PBEsol predicts that Li6SbAs (R-3m) has a cell length a of 4.474 Å and a c of 21.89 Å.
TPSS gives the (1 1 1) surface of Si (silicon) (6.3 Å film, hydrogen-capped) (remark: doubtful: it includes the strain energy of another functional's geometry) a surface formation energy with respect to the bulk and H2 molecules of 0.027 J m⁻².
PET-OMat-S (machine-learned potential) gives LiAg3 (Pm-3m) a V/N of 17.0 Å³ per atom.
r2SCAN predicts that the (0 1 0) surface of RuVO4 (P2_1/c) (4.8 Å film) has a work function of 5.67 eV.
PBE gives a lead-on-tin substitution in MgCu4Sn (F-43m) (1 in 4) a substitutional energy of 0.64 eV.
PBEsol gives Pt12PdAu2 (C2/m) (remark: doubtful) an electronic density of states near the Fermi level (within about 0.4 eV) of 1.296 states/eV per atom.
PBEsol gives the (0 0 1) surface of GeSiN2O (P2_1) (19.2 Å film) a surface energy of 1.58 J m⁻².
LDA predicts that CdInGaSe4 (I-4) has a formation energy of -0.56 eV per atom.
PBE gives a neutral oxygen vacancy defect (next to 1 Hf and 1 Zr) in Hf3ZrO8 (I-42m) (24-atom cell) a maximum host-atom displacement Δr_max of 0.273 Å.
In the lab, undoped Si3N4 (amorphous) shows a band gap of 5.0 eV (stoichiometric). HSE06@PBE gives a carbon-on-nitrogen substitution (site 1 of 2) in beta-silicon nitride (1 in 24) a calculated maximum gap around the Fermi energy of 2.733 eV, a calculated HOMO-LUMO gap of 2.290 eV, a M_tot per cell of 1 μB and a maximum site-projected spin moment of 0.228 μB.
PET-OMAD-S (machine-learned potential) gives the (1 0 0) surface of KAgSb2S4 (C2) (10.2 Å film) a surface energy of 0.16 J m⁻².
PBE predicts that the (1 0 0) surface of ZrTiSn2 (Pmn2_1) (8.5 Å film) has an electronic density of states near the Fermi level (within about 0.2 eV) of 0.844 states/eV per atom.